First-principles data

formula & functional & remark & result \\
\hline
GeO2 doped to 10^15 cm⁻³ with indium, grown at 1050 °C in 10^0 bar of hydrogen with the anion chemical potential a fraction 1 of the way from the anion-poor to the anion-rich limit, and subsequently annealed at 750 °C & r2SCAN & hydrogen from H2 or its compound with the anion, whichever gives it the lower chemical potential & EF(300 K) 0.275 eV; acceptor binding energy 0.112 eV \\
c-GaN with 10^15.2 cm⁻³ of Mg incorporated during growth (1180 °C, anion share 1, 10^0 bar hydrogen) and a subsequent anneal at 900 °C & r2SCAN & hydrogen from H2 or its compound with the anion, whichever gives it the lower chemical potential & EF(300 K) 0.285 eV \\